First-principles data

With PBE, we obtain for MgTe2 [Pnnm] a mass density of 5.00 g cm⁻³, a decomposition energy (negative if stable) of 44 meV/atom and a cohesive energy Ec of 2.65 eV per atom.
Calculations on rhombohedral Bi₃La₂Li₃ [R-3m, no. 166] with r2SCAN+rVV10 yield a mass density of 7.05 g cm⁻³, a decomposition energy (negative if stable) of -1 meV/atom, a cohesive energy Ec of 3.61 eV per atom and an electronic density of states at the Fermi level N(EF) of 0.00 per eV per atom.
Calculations on YbAuSb [F-43m] with r²SCAN yield a mass density of 10.70 g cm⁻³, a cohesive energy Ec of 3.59 eV per atom and an electronic density of states at the Fermi level N(EF) of 0.16 per eV per atom.
Calculations on orthorhombic As₄CuFe₃K₂ [C222, no. 21] with r2SCAN+rVV10 yield a mass density of 4.85 g cm⁻³, a decomposition energy (negative if stable) of -14 meV/atom, a cohesive energy Ec of 3.65 eV per atom and an electronic density of states at the Fermi level N(EF) of 0.33 per eV per atom.
With r²SCAN, we obtain for tetragonal Fe₂ScSi₂ [I4/mmm, no. 139] (spin-paired calculation) a mass density of 5.15 g cm⁻³, a cohesive energy Ec of 4.96 eV per atom and an electronic density of states at the Fermi level N(EF) of 0.846 per eV per atom.
Calculations on rhombohedral barium hexathiohypodiphosphate (Ba₂P₂S₆) [R-3m, no. 166] with r2SCAN+rVV10 yield a mass density of 3.55 g cm⁻³, a decomposition energy (negative if stable) of 33 meV/atom and a cohesive energy Ec of 4.37 eV per atom.
Calculations on monoclinic CoMnO₄ [C2/c, no. 15] with r2SCAN+U yield a mass density of 4.66 g cm⁻³ and a decomposition energy (negative if stable) of 152 meV/atom.
Calculations on trigonal Ba₃Fe₂O₉Ru [P-3m1, no. 164] with r²SCAN yield a mass density of 6.71 g cm⁻³ and a cohesive energy Ec of 5.35 eV per atom.
With r²SCAN, we obtain for hexagonal Ir₃Ti₂Zr₃ [P6₃/mcm, no. 193] a mass density of 11.01 g cm⁻³, a decomposition energy (negative if stable) of 1 meV/atom, a cohesive energy Ec of 6.85 eV per atom and an electronic density of states at the Fermi level N(EF) of 0.83 per eV per atom.
With r2SCAN+U, we obtain for monoclinic F₆FeLiNa₂ [P2₁/c, no. 14] a mass density of 3.33 g cm⁻³.
With r2SCAN+U, we obtain for tetragonal CaMnO₄Sr [I4mm, no. 107] a mass density of 4.81 g cm⁻³ and a decomposition energy (negative if stable) of 15 meV/atom.
With r2SCAN+U, we obtain for rhombohedral Fe₃MoO₆ [R3, no. 146] a mass density of 5.62 g cm⁻³ and a decomposition energy (negative if stable) of 20 meV/atom.